| crystal | symmetry | case | theory | remark | isotropic ²⁷Al hyperfine coupling a [MHz] | axial ²⁷Al hyperfine coupling b (A∥ = a + 2b) [MHz] |
|---|---|---|---|---|---|---|
| w-aluminum nitride | - | $\mathrm{Os_{Al}}$, charge +3, spin 1, about C3v symmetry, nucleus: Al with 4 N at 1.85 to 2.00 Å, 3.21 Å from the atom with the most spin, mean of 6 alike | HSE06 | the isotropic part lacks core polarization | 5.90 | 1.38 |
| corundum (aluminium oxide) | - | ($\mathrm{La_{Al}}$ + $\mathrm{O_{i}}$) complex, charge +1, spin 1/2, about C1 symmetry, nucleus: Al with 6 O at 1.77 to 1.96 Å, 1.78 Å from the atom with the most spin | PBEsol on HSE06 geometries | the isotropic part lacks core polarization | -10.7 | 1.26 |
| baddeleyite-type hafnium dioxide | - | ($\mathrm{Al_{Hf}}$ + $\mathrm{Ta_{Hf}}$) complex, charge +1, spin 1/2, about C1 symmetry, nucleus: Al with 6 O at 1.84 to 2.10 Å, part of the defect, 2.08 Å from the atom with the most spin | r2SCAN on HSE06 geometries | a lower, rearranged state exists; the isotropic part lacks core polarization | -16.9 | 0.67 |
| hexagonal gallium(III) nitride | - | ($\mathrm{Al_{Ga}}$ + $\mathrm{Ca_{Ga}}$) complex, charge +1, spin 1, about C1 symmetry, nucleus: Al with 4 N at 1.85 to 1.91 Å, part of the defect, 4.0 Å from the atom with the most spin | r2SCAN on HSE06 geometries | the isotropic part lacks core polarization | -2.23 | 0.19 |
| ordered Hf$_{0.5}$Zr$_{0.5}$O$_2$ | Pc | ($\mathrm{Al_{Hf}}$ + $\mathrm{W_{Hf}}$) complex, polar orthorhombic phase, Hf and Zr in alternate (001) planes, charge -1, spin 1, about C1 symmetry, nucleus: Al with 6 O at 1.89 to 2.13 Å, part of the defect, 3.72 Å from the atom with the most spin | r2SCAN on HSE06 geometries | the isotropic part lacks core polarization | 4.29 | 0.55 |
| α-quartz silicon dioxide | P3$_2$21 | ($\mathrm{Al_{Si}}$ + $\mathrm{Zr_{Si}}$) complex, charge 0, spin 1/2, about C1 symmetry, nucleus: Al with 4 O at 1.69 to 1.80 Å, part of the defect, 1.8 Å from the atom with the most spin | r2SCAN on HSE06 geometries | HSE06, which gave the structure, may spread the hole too far; the isotropic part lacks core polarization | -27.5 | 0.57 |